w-ZnO:Be with Be at 25% of cation sites, (0001)-oriented film at -2% biaxial strain, single Zn36Be12O48 special quasirandom structure by PBEsol (remark: the same calculation in HSE06 missed its lab check) → calculated band-gap energy (counting any defect levels) 1.54 eV
polar orthorhombic (Pca21) HfO2 with Er on 6.25% of the cation sites and compensating vacancies on 1.56% of the O sites, stress-free, one quasi-random Hf30Er2O63 cell, uniform polarization reversal through the tetragonal structure by HSE06 on r2SCAN+rVV10 geometries (remark: the tetragonal structure is distorted; 4f levels left out) → calculated band-gap energy (at the transition state) 5.52 eV
P42/nmc tetragonal Hf0.5Zr0.5O2, Tm on 18.8% of cation sites, compensating O vacancies on 4.69% of O sites, stress-free, Hf13Zr13Tm6O61 SQS supercell, one configuration by PBEsol (remark: not checked against measurements; nearer to cubic than to tetragonal; 4f levels left out) → calculated band-gap energy (counting any defect levels) 3.90 eV
wurtzite GaN with Mg on 12.5% of the cation sites and Hf on 12.5% of the cation sites, stress-free, one quasi-random Ga36Mg6Hf6N48 cell by HSE06 on r2SCAN+rVV10 geometries (remark: this method missed its lab check) → calculated band-gap energy (counting any defect levels) 2.86 eV